formula  space group  system  functional  c-axis resistivity–mean free path product [10⁻¹⁶ Ω m²]
tetragonal Ru3InSi2  P4/mmm  -  DFT-r2SCAN  17.11
tetragonal LaTiNiAs2  I-4m2  constrained to the SrTiNiAs2 lattice  DFT-PBEsol  19.78
BaNi2As2  I4/mmm  on the lattice of BaRu2As2  DFT-PBEsol  27.77
Ti2PtLiIn2  P-6m2  -  DFT-r2SCAN  6.176